First-principles data

Formula; Case; Theory; Remark; Result
gas-phase protolysis MoO2(acac)2 + (CH3)3CNH2 → MoO2((CH3)3CNH)(acac) + Hacac; Hacac: acetylacetone (enol), acac: acetylacetonate; transition-state theory with Eckart tunneling on ωB97M-V//ωB97X-D3(BJ); this method missed its lab check on rates; "log₁₀ of the rate coefficient in cm³ molecule⁻¹ s⁻¹ at 100 °C in the high-pressure limit -18.7; log₁₀ of the rate coefficient in cm³ molecule⁻¹ s⁻¹ at 200 °C in the high-pressure limit -18.2; log₁₀ of the rate coefficient in cm³ molecule⁻¹ s⁻¹ at 300 °C in the high-pressure limit -17.9; log₁₀ of the rate coefficient in cm³ molecule⁻¹ s⁻¹ at 400 °C in the high-pressure limit -17.6"
the gas-phase oxidative addition RhCl(CO) + PH3 → RhH(PH2)Cl(CO); -; transition-state theory with Eckart tunneling on PW6B95-D3(BJ)//ωB97X-D3(BJ); "the same calculation in ωB97M-V missed its lab check on rates; in ωB97M-V at 300 °C it's limited by collisions, so only an upper bound; needs a change of spin, so may be far slower; another path, which needs no crossing of spins, may set the rate; overstated, as the saddle lies below the reactants; may be far slower at low pressure"; "log10 of the HPL rate coefficient (cm³ molecule⁻¹ s⁻¹) on the singlet PES at 100 °C -9.4; log10 of the HPL rate coefficient (cm³ molecule⁻¹ s⁻¹) on the singlet PES at 200 °C -9.3; log10 of the HPL rate coefficient (cm³ molecule⁻¹ s⁻¹) on the singlet PES at 300 °C -9.3; log10 of the HPL rate coefficient (cm³ molecule⁻¹ s⁻¹) on the singlet PES at 400 °C -9.3"